Ti₂PtPdSi₂ [No. 31], (100) plane strained biaxially by +3% / HSE06 / calculated bandgap: 0.00 eV